Simulation summary

formula	symmetry	method	rms displacement along one axis at 298 K (Ba) [Å]	rms displacement along one axis at 298 K (Gd) [Å]	rms displacement along one axis at 298 K (O) [Å]
BaGd2O4	Pnma	r²SCAN	0.083	0.068	0.086